DFT results

a-Si:H (10% H, H12Si108 cell), reaction Si-H + HCl → Si-Cl + H2 of one molecule with one Si-H bond, at one 1.49 Å bond picked for a low transition state, with the attacked Si bonded to H at 1.49, Si at 2.34, Si at 2.36 and Si at 2.37 Å, and the leaving H to 1 Si, in the product | r²SCAN+rVV10 (remark: a learned potential made the glass) | Si–Cl distance (attacked atom to the molecule's Cl): 2.14 Å